{"formula": "CsKLiCl3", "sg": "Cmcm", "xc": "r²SCAN+rVV10 shifted to the HSE06 gap", "direct absorption onset at α = 1 μm⁻¹ [eV]": 6.61, "calculated onset–gap separation (E_onset − E_gap) [eV]": 0.07, "direct absorption onset at α = 10 μm⁻¹ [eV]": 7.38, "direct absorption coefficient at 589 nm [per μm]": 0.00, "η_max of an ideal 0.5 μm thick solar cell (direct transitions only) [%]": 0.0}
{"formula": "hexagonal Zr4InC3", "sg": "P6_3/mmc", "xc": "r2SCAN", "average Bader volume of Zr [Å^3]": 13.0, "average Bader volume of In [Å^3]": 29.4, "average Bader volume of C [Å^3]": 14.9}
{"formula": "tetragonal SrMg2In4", "sg": "I4/mmm", "xc": "r2SCAN", "free-carrier plasma frequency [eV]": 5.61, "Fermi-surface rms average of vF [×10⁵ m/s]": 9.00, "ρ·λ [×10⁻¹⁶ Ω m²]": 14.9, "min. plasma freq. [eV]": 5.52, "plasma frequency along the direction where it is highest [eV]": 5.66, "ρ × λ (best axis) [×10⁻¹⁶ Ω m²]": 14.9}
{"formula": "hexagonal Hf3Ir2In3", "sg": "P-62m", "xc": "r2SCAN", "ρλ product along the least favorable axis [×10⁻¹⁶ Ω m²]": 53.7}
{"formula": "tetragonal Ac3VN5", "sg": "I4/mcm", "xc": "r2SCAN", "DOS(EF) (with SOC) [per eV per atom]": 0.33}
{"formula": "hexagonal Lu3(SeO3)4F", "sg": "P6_3", "xc": "r2SCAN", "shear modulus G [GPa]": 28.3, "Young's modulus (Y) [GPa]": 71.8, "Poisson's ratio ν": 0.27, "density [g/cm3]": 5.82, "bulk modulus of elasticity [GPa]": 51.7, "universal elastic anisotropy index": 0.33}
{"formula": "Zr2ON2", "sg": "P1", "xc": "r2SCAN", "closest Zr–N contact distance [Å]": 2.10, "closest Zr–O contact distance [Å]": 2.10}
{"formula": "monoclinic RaBe2H6", "sg": "C2/c", "xc": "r²SCAN with spin–orbit coupling", "VB spin splitting [meV]": 0.00, "spin-splitting parameter α of the valence band [eV Å]": 0.00, "conduction-band spin splitting Δc [meV]": 0.00, "linear spin-splitting coefficient of the conduction band [eV Å]": 0.00}
{"formula": "hexagonal V5P3N", "sg": "P6_3/mcm", "xc": "r2SCAN", "K0 [GPa]": 202}
{"formula": "tetragonal HfRhAu", "sg": "I4mm", "xc": "r2SCAN", "reflectivity at 450 nm [%]": 44, "reflectivity at 550 nm [%]": 41, "reflectivity at 633 nm [%]": 39, "reflectivity at 650 nm [%]": 39}
{"formula": "monoclinic Dy2MoO6", "sg": "C2/c", "xc": "r2SCAN", "avg. Bader charge (Dy) [e]": 2.24, "avg. Bader charge (Mo) [e]": 2.81, "avg. Bader charge (O) [e]": -1.21}
{"formula": "C17H40N8O10", "sg": "C2", "xc": "r²SCAN+rVV10", "energy above the ground-state hull [meV per atom]": 82, "cohesive energy (E_coh) [eV atom⁻¹]": 4.37, "density [g/cm3]": 1.42}
{"formula": "tetragonal Co2NiZnC", "sg": "P4/mmm", "xc": "r2SCAN", "avg. Bader charge (Co) [e]": 0.35, "avg. Bader charge (Ni) [e]": 0.18, "avg. Bader charge (Zn) [e]": 0.30, "avg. Bader charge (C) [e]": -1.17}
{"formula": "monoclinic Ca3Hf2NbN6", "sg": "C2/m", "xc": "r2SCAN", "free-carrier plasma energy without interband screening [eV]": 3.56, "lowest bare plasma energy over all polarisations [eV]": 3.45, "lowest plasmon excitation energy [eV]": 1.33, "above-plasmon transparency window width [eV]": 0.96, "fraction of incident sunlight absorbed by an opaque specimen [%]": 64, "fraction of daylight transmitted by a 10-nm-thick film [%]": 78}
{"formula": "tetragonal Mg3Bi", "sg": "I4/mmm", "xc": "r2SCAN", "Re(ε) at 633 nm": -13, "optical dielectric constant (imaginary part, 633 nm)": 25}
{"formula": "tetragonal CaPtGe2Si", "sg": "I4mm", "xc": "r2SCAN", "Pt 5d electron count per atom (filled states)": 9.0, "band center ε_5d − EF of occupied Pt states [eV]": -4.36, "Ge 4s electron count per atom (filled states)": 1.5, "band center ε_4s − EF of occupied Ge states [eV]": -8.58, "Ge 4p electron count per atom (filled states)": 2.9, "band center ε_4p − EF of occupied Ge states [eV]": -3.97}